Simulation summary

Formula, Case, Method, Remark, Initial-state Zn 1s core-level binding energy shift relative to the Zn average in the defect-free film [eV], "Zn 1s binding energy shift without final-state effects, relative to the same atom in the absence of the defect [eV]"
amorphous-phase InGaZnO4, "Zn atom (bonded to 4 O; 1.82 Å from the defect) at an O vacancy (charge 0; the missing O was bonded to 1 In and 3 Zn; nearest metals Zn at 1.6 Å, In at 1.7 Å, Zn at 1.8 Å, Zn at 2.8 Å and Zn at 3.3 Å)", r²SCAN, not checked against measurements; a learned potential made the glass; includes a lasting rearrangement of the glass; with the core hole its sign may differ, 0.52, 0.48